Calculations on Sc5Ga3N8 [Cmmm, #65] with DFT-r2SCAN yield a ΔE_f of -1.4 eV per atom.